α-cristobalite SiO2(101) with 4.9 single silanols per nm², reaction O-H* + La(iPrCp)3 → O-La(iPrCp)2* + iPrCpH (first ligand exchange), 1.63 nm² cell | rev-vdW-DF2//r2SCAN+rVV10 (remark: r2SCAN+rVV10 missed its lab check on barriers; the path ends above the lowest product, and the step's own rise may be far lower) | overall energy barrier including desorption (largest rise from any state to a subsequent one): 1.23 eV